When an In atom (bonded to 5 O; 3.86 Å from the defect) at an O vacancy (charge 0; the missing O was bonded to 4 In; nearest metals In at 1.5 Å, In at 2.2 Å, In at 2.2 Å, In at 2.5 Å and In at 3.7 Å) in a-InGaO (In:Ga = 3:1) is calculated with r2SCAN (remark: not checked against measurements; a learned potential made the glass; with the core hole its sign may differ), the initial-state In 1s core-level binding energy shift relative to the In average in the defect-free film is 0.28 eV and the initial-state chemical shift of the In 1s XPS binding energy from the same atom's defect-free value is 0.02 eV.